First-principles data

- GaN2Sc (space group Cm, no. 8): r2SCAN avg. NN distance at the Ga site (6 neighbors) 2.172 angstrom
- F6GaPd (space group C2/m, no. 12): r2SCAN+rVV10 avg. NN distance at the Ga site (6 neighbors) 1.913 angstrom
- Ga4Se4TeS (space group C2/m): r2SCAN+rVV10 avg. NN distance at the Ga site (6 neighbors) 2.684 angstrom
- Ga6As3Sb2Bi (space group C2/m): r2SCAN avg. NN distance at the Ga site (6 neighbors) 2.800 angstrom
- Ga2HfMgN4 (space group P2/m, no. 10): r2SCAN avg. NN distance at the Ga site (6 neighbors) 2.148 angstrom
- Bi2GaS4I (space group C2/m): PBEsol avg. NN distance at the Ga site (6 neighbors) 2.506 angstrom
- Cl6GaIn (space group C2, no. 5): HSE06+D3 avg. NN distance at the Ga site (6 neighbors) 2.376 angstrom
- BiGa2O5 (space group C2/c, no. 15): r2SCAN avg. NN distance at the Ga site (6 neighbors) 2.024 angstrom